Computed values

According to HSE06 ΔSCF on r2SCAN+rVV10 geometries, a C atom (in C2H5Zn; bonded to 2 H, C and Zn) of reacted ZnEt2 (split into C2H5Zn (on N) and C2H5 (on Si)) on bare (10-10) β-Si3N4 (at a coverage of 0.76/nm²) (remark: not checked against measurements; other products may be lower) has a core-level C 1s binding-energy shift (relative to C bonded to 2 H, C and Zn in gaseous ZnEt2) of -0.48 eV.
According to r2SCAN on HSE06 geometries, Ca(Al)–N(O) in α-aluminum oxide in R-3c, No. 167 (charge -1, spin 1/2, about C1 symmetry, nucleus: Al with 1 N at 1.86 Å and 5 O at 1.87 to 2.01 Å, 1.86 Å from the atom with the most spin) (remark: the isotropic part lacks core polarization) has an isotropic ²⁷Al hyperfine coupling a of -35.9 MHz and an axial ²⁷Al hyperfine coupling b (A∥ = a + 2b) of 0.62 MHz.
At the HSE06 on r2SCAN+rVV10 geometries level, a free-standing (101) slab of polar orthorhombic (Pca21) HfO2 with 8 cation layers (polar axis [001], adsorbates: Cl⁻ (positive face) and H⁺ (negative face), 1 each per 36 Å²) (remark: not checked against measurements; the bare film is only metastable) shows an energy change from the bare film (per pair of charges put on the faces, taking up HCl, negative if favorable) of -3.545 eV.
At the r2SCAN ΔSCF on r2SCAN+rVV10 geometries level, an N atom (in C6H18HfN3; bonded to 2 C and Hf) of reacted HfCp(NMe2)3 (split into C6H18HfN3 (on Si and Ti) and C5H5 (on Ti)) on clean C54 TiSi2(001) surface (at a coverage of 0.64/nm²) (remark: not checked against measurements; the thin slab distorts; the surface is metastable, as it has a lower form; other products may be lower) shows an initial-state part of the N 1s shift (relative to N bonded to 2 C and Hf in gaseous HfCp(NMe2)3, a mean over 3 such atoms, after adding the adsorbate-free surface's work function) of 0.74 eV.
At the LAK ΔSCF on r2SCAN geometries level, a Ga atom (neighbours O at 1.84, 1.87, 1.91, 2.01 and 2.10 Å; nearest metal In at 3.04 Å; 2.38 Å from the defect) at an O vacancy (charge +2; the missing O was bonded to 3 In and 1 Ga; nearest metals In at 2.1 Å, Ga at 2.4 Å, In at 2.5 Å, In at 2.7 Å and Ga at 3.3 Å) in amorphous indium gallium oxide with an atomic In:Ga ratio of 3:1 (remark: not checked against measurements; a learned potential made the glass; without the cell's charged background, about 0.2 eV higher per unit of positive charge) shows a core-level Ga 2p binding-energy shift (relative to its element's mean in the defect-free film) of 0.16 eV.
At the r2SCAN+rVV10 level, an antiparallel CdI2-type ZnBr2 bilayer along the AbC AcB → AbC BaC sliding path (stacking written from the bottom layer up, anion sites capitalized) (remark: not checked against measurements) shows a change in the electrostatic potential step (vacuum above minus below) of -1.6 mV, a switchable 2D polarization (half the magnitude of the change in the vertical dipole per area) of 0.007 pC/m, an interlayer binding energy of 12.72 meV/Å², a 2D elastic constant C11 of one layer of 43.5 N/m and a 2D elastic constant C12 of one layer of 16.7 N/m.
At the hybrid DFT (HSE06) level, an O vacancy with added H near the interface of monoclinic HfO2(001) on amorphous SiO2 (0.5 Å into the monoclinic HfO2 from interface 2) (remark: one site in one model) shows a net spin moment (charge state +1) of 0.00 μB, a length of the H atom's shortest bond, to Si (charge state +1) of 1.552 Å and an intrinsic atomic orbital (IAO) charge of the H atom (charge state +1) of -0.27 e.
According to PBE0-D3(BJ)//ωB97X-D3(BJ), the gas-phase ion-pair formation e⁻ + BH(tBu)2 → BH(tBu)⁺ (rearranged) + tBu⁻ + e⁻ (remark: not checked against measurements) has a thermochemical threshold energy at 0 K of 9.78 eV.
At the DD-r2SCAN level, Va(Ge) in hexagonal germania (net magnetization 0 μB (q = -2), 1 μB (q = -3), metastable geometry for q = -2) (remark: a lower electronic state was found; one charge is never the lowest (negative U); an unsure charge correction; one vibration describes it poorly; such values missed their lab check) shows a Huang Rhys factor (charge -2, from the geometry of charge -3) of 100, an effective phonon energy (charge -2, along the -2/-3 configuration coordinate) of 53 meV and an effective phonon energy (charge -3, along the -2/-3 configuration coordinate) of 21 meV.
At the PBEsol ΔSCF on r2SCAN+rVV10 geometries level, a surface Co atom (bonded to 9 Co, and to Ga of the adsorbate; level with the adsorbate-free surface's top heavy atom; one of 2 alike) beside intact adsorbed GaMe3 on Co(0001) (clean surface) (at a coverage of 1.19/nm²) (remark: its lab check passed, but had no case like this; its calibration, in a metal, may not carry over; at best metastable, as a reacted form is lower; about the mean of a spin-split line) shows a core-level Co 2p3/2 binding energy (from the Fermi level, calibrated to one measured line) of 778.20 eV.
At the DFT-PBEsol level, diffusion of the interstitial C along the Σ5 (310)[001] symmetric tilt grain boundary in fluorite CoSi2 (remark: not checked against measurements; the defect's lowest form includes an antisite, and might come apart; some host atoms leave their sites in the lowest form) shows a segregation energy from the same defect in bulk CoSi2 (negative if bound) of -1.07 eV.
According to r2SCAN+rVV10//rev-vdW-DF2, the reaction Ni(iPr-dad)2(g) + 42/5 chd(g) → Ni(s) + 42/5 C6H6(g) + 6 C2H4(g) + 4 HCN(g) + 52/5 H2(g) (chd: 1,3-cyclohexadiene, iPr-dad: 1,4-diisopropyl-1,4-diazabutadiene) (remark: this method missed its lab check, putting depositions too far uphill) has an electronic reaction energy of 11.08 eV, a reaction free energy with each gas at 1 bar (200 °C) of -4.83 eV, a reaction free energy with each gas at 1 bar (300 °C) of -7.53 eV and a reaction free energy with each gas at 1 bar (400 °C) of -10.25 eV.
At the rev-vdW-DF2 level, Pt(CH2CHCH2)2 adsorbed on Si-terminated PtSi(011) (axes b < a < c) precovered with 3.8 CH3 per nm² (surface cell area 1.58 nm²) (remark: the layer rearranges into a higher form than its reference, and a lower one may exist) shows a net Bader charge on the adsorbate of -1.43 e, a work function change on adsorption of -0.42 eV and a highest harmonic wavenumber of the adsorbate of 3115 cm-1.
At the ωB97M-V/C-PCM//B3LYP-D4 level, the aqueous cleavage of the Si-N bond of Si(NH2)3-NH2 (a cluster model of silicon nitride) by OH⁻ (4 further explicit waters, etchant at 1 mol/L, associative path) (remark: this method missed its lab check; ωB97M-V's Si-N barriers are far below those from measured etch rates) shows a Gibbs energy barrier at 25 °C (largest rise from the reactants or any minimum reached first) of 70.7 kJ/mol and a log10 of the Eyring rate per bond in s⁻¹ (25 °C, 1 mol/L of etchant) of 0.4.
At the rev-vdW-DF2 level, the band of the O-H stretch of weakly hydrogen-bonded OH bonded to Si (mixed with the O-H stretch of hydrogen-bonded OH bonded to Hf; one mode per cell) at the reacting site after the step O-HfBr3* + H2O → O-HfBr2(OH)* + HBr (earlier: HfBr4 binds at O-H and loses Br as HBr) on α-cristobalite SiO2(101) with 4.9 single silanols per nm² (1.6 nm² cell) (remark: not checked against measurements; the product may have lower forms) shows an infrared intensity (per cell, field normal to the surface) of 110 km/mol.
At the HSE06 on r2SCAN geometries level, an O atom (bonded to 3 Ga; 2.82 Å from the defect) at interstitial H (charge -1; as a hydroxyl; nearest metals Ga at 2.5 Å, Ga at 2.5 Å, Ga at 2.6 Å, Ga at 2.6 Å and Ga at 2.9 Å) in amorphous In-Ga oxide (In:Ga = 1:5) (remark: such values missed their lab check; a learned potential made the glass; metals trap two of the electrons, and in HSE06 such forms are almost never as stable as charge +1; includes a lasting rearrangement of the glass) shows a quadrupole coupling C_Q of ¹⁷O of 5.84 MHz.
According to DFT (r2SCAN), a freestanding 2.35-nm-thick (112)-oriented thin film of intermetallic Al3Hf in I4/mmm, No. 139 (Al3Ti-type (D0₂₂), slab of 10 atomic layers) (remark: not checked against measurements) has an excess energy over the bulk crystal (0 K) of 0.148 eV/atom and an excess energy per nominal surface area (0 K) of 1.64 J/m².
At the RPBE//rev-vdW-DF2 level, the reaction Al(dmap)(CH3)2* → Al(CH3)2* + dmap* on Al-terminated NiAl(100) (dmap: 1-dimethylamino-2-propoxide) shows an activation barrier from the adsorbed reactant of 0.32 eV and an energy of the transition state relative to the gas-phase reactant of -0.24 eV.
At the DFT (r2SCAN) level, RuSi in Pm-3m (in compression along [111], other stresses relaxed) (remark: past the first instability in r2SCAN) shows a transverse strain (perpendicular to the load and to [1-10], at 24% compressive strain) of 9.2 %, a transverse strain (perpendicular to the load and to [1-10], at 26% compressive strain) of 10.4 %, a transverse strain (perpendicular to the load and to [1-10], at 28% compressive strain) of 11.7 % and a transverse strain (perpendicular to the load and to [1-10], at 30% compressive strain) of 13.2 %.
According to DFT (r2SCAN), C_i at the Σ5 (310)[001] STGB in fcc Cu (0 K tensile test normal to the grain boundary with no lateral cell relaxation, one C atom for every 0.20 nm² of boundary, 40-site bicrystal model measuring 3.6 Å in its narrowest direction with a boundary every 12 Å, original gauge length for strain taken as the clean bicrystal's length) has a distance between the Cu-Cu neighbours that the load stretches most (at the highest stress) of 4.19 Å, a radius of the largest void, to the nearest nucleus (at the highest stress) of 2.3 Å and a largest lateral slip between neighbouring atoms (at the highest stress) of 0.6 Å.
At the hybrid DFT (HSE06) level, Li(Mg)–Va(Mg) in rock-salt magnesium oxide (charge -1, spin 1, about C2v symmetry, nucleus: O with 4 Mg at 2.10 to 2.20 Å and 1 Li at 2.22 Å, with the most spin, mean of 2 alike) shows a net p spin on the atom (in its PAW sphere) of 0.646 electrons.
At the RPBE level, interfacial Re at coincident W(001)/TiN(001) (1 solute per 0.80 nm², 8:9 surface unit cell match, twist angle 45°, TiN strain -0.2% and -0.2%) (remark: not checked against measurements; an idealized interface, with no sites tried inside the TiN) shows a segregation energy from a substitutional site in bulk W (negative if bound) (most stable site) of -0.47 eV.
According to PBE0-D3(BJ)//ωB97X-D3(BJ), the gas-phase dissociative ionization e⁻ + TiH(iPr)3 → TiH(iPr)2⁺ + iPr + 2 e⁻ (remark: not checked against measurements) has a thermochemical threshold energy at 0 K of 7.78 eV.
At the LDA on r2SCAN+rVV10 geometries level, a short-circuited Ru(0001)/HfO2(001)/Ru(0001) capacitor with a monoclinic (P21/c) film (8 cation planes thick, clamped to the polar phase's lattice, twofold axis a along the polar phase's long axis, hcp Ru strained to fit the film, abrupt single-domain model) (remark: not checked against measurements; the electrode is strained by up to 6.4%) shows an energy relative to the same capacitor with a polar film of -29 meV per formula unit and a part of the energy relative to the polar capacitor that comes from the two interfaces and the field of 0.16 J/m².